Formula	Symmetry	Functional	Result
CrNi6Ir	I4/mmm	r²SCAN	electrons per atom (filled shells, Cr 3d) 5.0; band centre from the Fermi level (filled shells, Cr 3d) -2.77 eV; electrons per atom (filled shells, Ni 3d) 8.8; band centre from the Fermi level (filled shells, Ni 3d) -2.25 eV; electrons per atom (filled shells, Ir 5d) 8.0; band centre from the Fermi level (filled shells, Ir 5d) -3.82 eV
cubic Pb₂MgTeO₆	-	r²SCAN	electrons per atom (filled shells, Pb 6s) 1.9; band centre from the valence band top (filled shells, Pb 6s) -5.44 eV; electrons per atom (filled shells, Pb 6p) 0.9; band centre from the valence band top (filled shells, Pb 6p) -2.93 eV; electrons per atom (filled shells, Te 5s) 0.6; band centre from the valence band top (filled shells, Te 5s) -9.31 eV
Pt₃CrO₈	P6₃mc	r²SCAN	electrons per atom (filled shells, Pt 5d) 7.6; band centre from the Fermi level (filled shells, Pt 5d) -4.28 eV; electrons per atom (filled shells, Cr 3d) 4.0; band centre from the Fermi level (filled shells, Cr 3d) -2.88 eV; electrons per atom (filled shells, O 2p) 4.8; band centre from the Fermi level (filled shells, O 2p) -4.41 eV
Ca₂ScPt₇As₃	I4̄m2	r²SCAN	electrons per atom (filled shells, As 4p) 3.9; band centre from the Fermi level (filled shells, As 4p) -4.55 eV
BiPO₄	Pmn2₁	r²SCAN	electrons per atom (filled shells, O 2p) 5.0; band centre from the valence band top (filled shells, O 2p) -3.21 eV
CaLaPt₄In₂	P6̄m2	r²SCAN	electrons per atom (filled shells, In 5s) 1.3; band centre from the Fermi level (filled shells, In 5s) -6.08 eV; electrons per atom (filled shells, In 5p) 2.1; band centre from the Fermi level (filled shells, In 5p) -3.43 eV
LaPu2F11	Ibam	r2SCAN+U	electrons per atom (filled shells, La 5d) 0.8; band centre from the valence band top (filled shells, La 5d) -3.31 eV; electrons per atom (filled shells, La 4f) 0.2; band centre from the valence band top (filled shells, La 4f) -2.59 eV; electrons per atom (filled shells, Pu 6d) 1.1; band centre from the valence band top (filled shells, Pu 6d) -3.46 eV
Sr₂Pd₆InP	Pmmn	r²SCAN	electrons per atom (filled shells, Pd 4d) 9.4; band centre from the Fermi level (filled shells, Pd 4d) -2.89 eV; electrons per atom (filled shells, In 5s) 1.3; band centre from the Fermi level (filled shells, In 5s) -6.08 eV; electrons per atom (filled shells, In 5p) 2.3; band centre from the Fermi level (filled shells, In 5p) -2.42 eV